Computed values

We ran r2SCAN meta-GGA on AgInSn(112̄0) surface (P3m1) (3.5 Å thin film) and found that its surface formation energy is 0.56 J/m^2.

We ran r2SCAN meta-GGA on B20 PtGa(001) surface (7.5 Å thin film) and found that its electronic DOS in a window of about ±0.2 eV centered on the Fermi energy is 0.335 states/eV per atom.

When cadmium substituting for mercury (Cd(Hg)) in LaHg (P4/mmm) (doped with 25% cadmium and biaxially strained by +3% in the (001) plane) is calculated with r2SCAN meta-GGA, the electronic DOS in a window of about ±0.4 eV centered on the Fermi energy is 1.094 states/eV per atom.

We ran DFT (PBE) on selenium substituting for phosphorus (Se(P)) in B₂PN (P4̄m2) (1 out of 8) and found that its substitution energy is 2.75 eV.

When phosphorus substituting for sulfur (P(S)) (next to 1 Mo and 2 W) in WMo₂ReS₈ (Pmm2) (with 12.5% phosphorus) is calculated with DFT-LDA, the electronic DOS in a window of about ±0.4 eV centered on the Fermi energy is 0.331 states/eV per atom.

When Hf2ZrTiS2Se6 (Cm) is calculated with r2SCAN+D3(BJ), the calculated VBM–CBM gap is 0.21 eV.

When AgGaO₂(110) surface (I4̄2d) (3.6 Å thin film) is calculated with DFT (PBEsol), the electron affinity is 4.50 eV.

We ran DFT (PBEsol) on 2H-BaMnO₃(112̄0) surface (P6₃/mmc) (5.8 Å thin film) (remark: not the ground state) and found that its electron affinity is 3.53 eV.